{"formula": "Fe2O3", "sg": "Cc", "xc": "r²SCAN+U", "net magnetic moment [μB per atom]": 0.0, "measured": "Fe2O3 (γ, defect spinel, Fd-3m): saturation moment per atom = 0.5 μB"}
{"formula": "KCrCl3", "sg": "Pnma", "xc": "r²SCAN+U", "net magnetic moment [μB per atom]": 0.8}
{"formula": "LiUOsO6", "sg": "P312", "xc": "r2SCAN meta-GGA", "net magnetic moment [μB per atom]": 0.0}
{"formula": "NaBaCoC2", "sg": "P3m1", "xc": "r2SCAN meta-GGA", "net magnetic moment [μB per atom]": 0.0}